Computed values

HSE gives ScGaN2 [Pmmn] a calculated band gap E_g of 2.7 eV.
r2SCAN+rVV10 gives Sc2GeSb2Te7 [P-3m1, No. 164] (+2% isotropic strain within the (0001) plane) a calculated band gap E_g of 0.5 eV.
SCAN0 predicts that FrCsAt2 [P4/mmm, No. 123] has a calculated band gap E_g of 4.5 eV.
DD-r2SCANH predicts that Ga3AlPAs3 [Pmm2, No. 25] (ε_[010] = +0.75%, uniaxial) has a calculated band gap E_g of 1.9 eV.
RS-DDH gives Na2ThP2 [P-3m1, No. 164] (ε_[0001] = +1.5%, uniaxial) a calculated band gap E_g of 2.1 eV.
PBEsol+DMFT gives A15 Fe (+1.2% isotropic strain within the (001) plane) a calculated band gap E_g of 0.0 eV. Experiment gives unstrained Fe (Im-3m) a band gap of 0 eV (a metal, no gap).
HSE gives BeZnTeSe [P1, No. 1] a calculated band gap E_g of 2.6 eV.
GGA-PBEsol gives YBi3O4Se2 [Amm2, No. 38] (-1% isotropic strain within the (001) plane) a calculated band gap E_g of 1.5 eV.
LAK gives Ta2NbN3 [Amm2, No. 38] a calculated band gap E_g of 0.0 eV.
HSE gives chalcopyrite AgInTe2 (-0.8% isotropic strain within the (100) plane) a calculated band gap E_g of 1.0 eV. Experiment gives unstrained AgInTe2 (chalcopyrite, I-42d) a band gap of 0.95 eV.
HSE predicts that CdMg3ZnS2Te3 [Cm, No. 8] (-2.4% biaxial strain parallel to (001), zero out-of-plane strain) has a calculated band gap E_g of 2.2 eV.
PBEsol0 predicts that HfZr4S3Se7 [P3m1] (+1% uniaxial strain along [11-20]) has a calculated band gap E_g of 1.6 eV.
HSE06+D3(BJ) predicts that TiPtS2Se2 [P-3m1, No. 164] (at the lattice parameters of HfPtS2Se2) has a calculated band gap E_g of 0.2 eV.
PBEsol+SOC gives Sn2PbSi5 [P-42m] (-0.75% uniaxial strain along [001]) a calculated band gap E_g of 0.0 eV.
SCAN gives MgZrZn [P4/nmm, No. 129] (+2.4% isotropic strain within the (001) plane) a calculated band gap E_g of 0.0 eV.
HSE predicts that HgMgSe2 [Pmc21, No. 26] (+1.2% isotropic strain within the (001) plane) has a calculated band gap E_g of 1.6 eV.
DD-RSH-CAM gives AlBN2 [P-4m2, No. 115] (at 10 GPa) a calculated band gap E_g of 5.3 eV.
HSEsol gives WMoNi2 [Pm, No. 6] a calculated band gap E_g of 0.0 eV.
HSEsol predicts that L12 TiPd3 [Pm-3m] has a calculated band gap E_g of 0.0 eV.
M06-SX predicts that Be2Zn3Se4Te [R3m] has a calculated band gap E_g of 2.7 eV.
vdW-DF3-opt1 predicts that Hg4Zn4Se5S3 [P1] (remark: doubtful: the gap is so narrow that the bands may be crossed or inverted) has a calculated band gap E_g of 0.1 eV.
GGA-PBEsol gives CaAg2As2 [P-3m1] a calculated band gap E_g of 0.0 eV.
TASK predicts that Sr3PbSe4 [P4/mmm, No. 123] (-0.5% isotropic strain within the (001) plane) has a calculated band gap E_g of 2.2 eV.
GGA-PBEsol gives orthorhombic BaSi2 [Pnma] a calculated band gap E_g of 0.6 eV. Measurements on it find a band gap of 1.3 eV.